DFT results

Crystal	Symmetry	System	Functional	Remark	Result
Hf3Mg3Zr	P6_3/m	neutral Hf interstitial (Hf(i)), 28-atom cell	r2SCAN meta-GGA	-	density of states within about 0.4 eV of the Fermi level 0.713 states/eV per atom
Ta3Cr5N4	P4mm	-	r2SCAN meta-GGA	doubtful	density of states within about 0.4 eV of the Fermi level 0.310 states/eV per atom; spin polarisation near the Fermi level -9.50 %; largest spin moment on one atom 2.495 μB
Nb	Fd-3m	-	HISS	-	density of states within about 0.4 eV of the Fermi level 0.794 states/eV per atom
Ge2MgRu2	P4/mbm	Ru-site Au (Au(Ru)), 1 in 12	r²SCAN+rVV10	-	density of states within about 0.4 eV of the Fermi level 0.336 states/eV per atom
kotulskite (PdTe)	P63/mmc	Ta substituting for Pd, 1 in 16	optB88-vdW	-	density of states within about 0.4 eV of the Fermi level 0.579 states/eV per atom
PtTe	R-3m	Te-site Se (Se(Te)), 1 in 26	HSE06+D3(BJ)	-	density of states within about 0.4 eV of the Fermi level 0.365 states/eV per atom
NTi3Zn	P6_3/mmc	N-site As (As(N)), 1 in 6	TASK	-	density of states within about 0.4 eV of the Fermi level 0.458 states/eV per atom
CsFeF3	Pm-3m	neutral H interstitial, 35-atom cell	r2SCAN meta-GGA	doubtful: the cells may differ in a second way, such as a distortion that only some of them made, so their differences needn't come from the stated change	density of states within about 0.4 eV of the Fermi level 0.055 states/eV per atom
O12VY6	R-3	neutral Cu in an interstitial position (Cu(i)), 38-atom cell	WC	-	density of states within about 0.4 eV of the Fermi level 0.083 states/eV per atom; spin polarisation near the Fermi level -73.82 %; net spin moment of the cell 1 μB; largest spin moment on one atom 0.516 μB
SnSi3C2Ge2	Pm	neutral Si vacancy (site 3 of 6), 32-atom cell	GFN1-xTB (tight binding)	-	density of states within about 0.4 eV of the Fermi level 0.212 states/eV per atom
GaIr4MgZn2	P4/mmm	Ga-site Pb (Pb(Ga)), 1 in 4	r²SCAN+SOC	-	density of states within about 0.4 eV of the Fermi level 0.502 states/eV per atom
CaSi3	I4/mmm	Ca-site Ti (Ti(Ca)) (17-fold site), 1 in 16	AM05	-	density of states within about 0.4 eV of the Fermi level 0.367 states/eV per atom
L12 Pd3V	-	Pd-site Y (Y(Pd)), 1 in 24	GGA-PBEsol	-	density of states within about 0.4 eV of the Fermi level 1.030 states/eV per atom; spin polarisation near the Fermi level 71.37 %; largest spin moment on one atom 1.574 μB
C7Hf6Nb	R-3m	-	DFT-LDA	-	density of states within about 0.4 eV of the Fermi level 0.203 states/eV per atom
L12 PdCu3	Pm-3m	Li substituting for Cu, 1 in 24	r2SCAN meta-GGA	-	density of states within about 0.4 eV of the Fermi level 0.344 states/eV per atom
HfSe2Te2Ti	P-3m1	neutral Te monovacancy (V(Te)), 54-atom cell	r2SCAN meta-GGA	-	density of states within about 0.4 eV of the Fermi level 0.502 states/eV per atom